DFT results

trigonal Zn2CeBaSi2 in P-3m1, No. 164 | r2SCAN meta-GGA | absolute value of the nuclear quadrupole coupling constant of zinc 19.8 MHz | highest ν_NQR(Zn) 5.95 MHz | principal component of the electric field gradient at the silicon site -0.99 ×10²¹ V/m² | asymmetry parameter of the electric field gradient at Si 0.00
hexagonal SnAu6Ag in P-6m2, No. 187 | r2SCAN meta-GGA | mean atoms-in-molecules (AIM) charge on Ag 0.30 e | mean atoms-in-molecules (AIM) charge on Au -0.20 e | mean atoms-in-molecules (AIM) charge on Sn 0.89 e
rhombohedral Pd2Te3 in R-3m, No. 166 | r2SCAN+rVV10 | 450 nm reflectance 73 % | 550 nm reflectance 80 % | 633 nm reflectance 81 % | 650 nm reflectance 81 %
rhombohedral MnK3O3Se in R3c, No. 161 | r2SCAN meta-GGA | electron effective mass m* 28.00 m_e
monoclinic In2Li2Te3Se in C2, No. 5 | r2SCAN+rVV10 | valence-band hole effective mass at an angle of 17° to a 0.24 m_e | hole effective mass along b 0.94 m_e | mh at 17° to the (001) plane normal 4.6 m_e
tetragonal Cu2Ba3O4F2 in I4/mmm, No. 139 | r2SCAN meta-GGA | electron mass m* in the basal (ab) plane 0.58 m_e
monoclinic Zn2CdCs2O4 in C2/m, No. 12 | HSE06 hybrid DFT | computed Eg^dir 2.87 eV | computed electronic band gap Eg with SOC included 2.80 eV
La6SnAs2Te3 in C2/m | r2SCAN+rVV10 | Bader volume averaged over La sites 24.3 Å3 | Bader volume averaged over Sn sites 42.9 Å3 | Bader volume averaged over As sites 36.9 Å3 | Bader volume averaged over Te sites 43.2 Å3